Within r²SCAN, the hcp Ru (20-21)[1-210] symmetrical tilt grain boundary containing Sn (1.39 solutes per nm² of boundary) (remark: this method missed its lab check) is found to have a segregation energy at the most stable site, relative to the most stable site in bulk Ru (negative = bound) of -1.01 eV.